Calculated properties

- Ti20Ga7Sn8 (Cmcm), interstitial nitrogen (N_i): r2SCAN meta-GGA E_bind (single N interstitial) 4.13 eV, relaxation volume Ω_rel of an interstitial nitrogen atom -1.2 Å3, change in total magnetic moment of the cell on adding one N atom 0.00 Bohr magnetons
- Ti2Ni3 (Cmcm), interstitial nitrogen (N_i): r2SCAN meta-GGA (remark: in a cell of 20 atoms) E_bind (single N interstitial) 2.41 eV, relaxation volume Ω_rel of an interstitial nitrogen atom 4.7 Å3
- Th5Si4 (P6/mmm), interstitial N: r2SCAN meta-GGA E_bind (single N interstitial) 2.72 eV, relaxation volume Ω_rel of an interstitial nitrogen atom 1.8 Å3, change in total magnetic moment of the cell on adding one N atom 0.00 Bohr magnetons